Simulation summary

The complex formed by Si incorporated on the Hf sublattice and Ta incorporated on the Hf sublattice in m-hafnium(IV) oxide was studied in HSE06 (remark: some electrons of Si_Hf–Ta_Hf(-2) may be the host's own), where its net spin moment (charge -2) equals 1 μB.
Within HSE06, the complex formed by S incorporated on the O sublattice and a H interstitial in β-gallium sesquioxide (No. 12) is found to have a net spin moment (charge +3) of 0 μB and a net spin moment (charge +1) of 0 μB.
The complex formed by C incorporated on the Al sublattice and C incorporated on the Al sublattice in alpha-aluminum(III) oxide (No. 167) was studied in HSE06 (remark: C_Al–C_Al(-4) may not be converged), where its net spin moment (charge -4) equals 0 μB.
The complex formed by a Si-on-C antisite and a C vacancy in 4H-carborundum (No. 186) was studied in HSE06 (remark: Si_C–v_C(-2) can rearrange into a lower defect; Si_C–v_C can rearrange into a lower defect), where its net spin moment (charge -2) equals 0 μB.